Calculations on anatase TiO2 with 1 La for Ti and 1 Ta for Ti in 16 formula units (lowest arrangement found, stress-free, space group C2, the ideal anatase cell's axes a ≤ b, single domain at 0 K and fixed strain) with PBEsol (remark: the same calculation in r2SCAN+rVV10 missed its lab check; the cell is polar, so this may be a frozen ferroelectric's response) yield a permittivity between fields of ±1 MV/cm (along b) of 43.3, a polarization induced by 1 MV/cm (along b, in the stiffer sense) of 3.71 μC/cm², an energy density stored at 1 MV/cm (along b, in the stiffer sense) of 1.84 J/cm³, a polarization induced by 1 MV/cm (along b, in the softer sense) of 3.78 μC/cm² and an energy density stored at 1 MV/cm (along b, in the softer sense) of 1.89 J/cm³.

With ωB97M-V//ωB97X-D3(BJ), we obtain for gaseous Hf(MeCp)2(OMe) (name: methoxobis(methylcyclopentadienyl)hafnium) (remark: not checked against measurements; more diffuse functions might bind the anion more) an adiabatic electron affinity of 0.01 eV and an anion vertical detachment energy of 0.14 eV.

With one-shot HSE06 on r²SCAN+rVV10 orbitals and geometries, we obtain for a (010) slab in vacuum with 7 cation layers cleaved from bulk θ-Al₂O₃ (space group C2/m) (indices based on a 11.8 × 2.9 × 5.6 Å unit cell, bare surfaces) (remark: not checked against measurements) an energy of the crystal that it was cut from relative to the bulk α (corundum, R-3c) phase of 45.1 meV per cation.

Calculations on a freestanding ZrO₂ membrane with (112) faces and 8 cation layers, derived from the tetragonal P42/nmc polymorph (indices based on a 3.6 × 3.6 × 5.2 Å unit cell, F substituted for 2 O per 37 Å² on each face, 2 F per O removed) with r²SCAN+rVV10 (remark: not checked against measurements) yield a surface stress along the cell's 5.08 Å edge (positive if tensile) of -0.85 N/m, a surface stress perpendicular to the cell's 5.08 Å edge (positive if tensile) of -0.67 N/m and a magnitude of the shear surface stress along the cell's 5.08 Å edge of 0.03 N/m.